When TaTiC (R3m) is calculated with PET-OMat-S (machine-learned potential), the lowest optical phonon at the zone centre (negative if imaginary) is 202.8 cm⁻¹.